Calculated properties

At the r2SCAN meta-GGA level, Ni at the Σ13 (320)[001] symmetric tilt grain boundary in fcc Cu (substituting for Cu 3.4 Å from the boundary plane, one solute atom per 0.69 nm²) (remark: this method missed its lab check) shows a segregation energy from a substitutional site in bulk Cu (negative if bound) of 0.00 eV.

At the r2SCAN meta-GGA level, Ca at the Cu(111)/β-Si3N4(0001) coincidence interface (substituting for Cu 0.3 Å from the interface plane, one solute atom per 0.50 nm², matched at 9:1 surface cells, rotated by 0°, Si3N4 strained by -0.3% and -0.3%) (remark: not checked against measurements; an idealized interface, with no sites tried inside the Si3N4) shows a segregation energy from a substitutional site in bulk Cu (negative if bound) of -2.33 eV.

At the r2SCAN meta-GGA level, Ga at the coincidence interface of Cu(111) with Ta-terminated WC-type TaN(0001) (most stable interstitial site, one solute atom per 0.66 nm², matched at 4:3 surface cells, rotated by 30°, TaN strained by -0.6% and -0.6%) (remark: not checked against measurements; an idealized interface, with no sites tried inside the TaN) shows a segregation energy from a substitutional site in bulk Cu (negative if bound) of 0.63 eV.

According to r2SCAN meta-GGA, interfacial Y in the Cu(111)/SiO2(0001) coincidence interface (crystalline SiO2, α-quartz structure, O-terminated) (substituting on the most compressed Cu site, one solute atom per 0.66 nm², matched at 4:1 surface cells, rotated by 0°, SiO2 strained by 2.8% and 2.8%) (remark: not checked against measurements; an idealized interface, with no sites tried inside the SiO2; may depend strongly on the coverage) has a segregation energy from a substitutional site in bulk Cu (negative if bound) of 0.00 eV.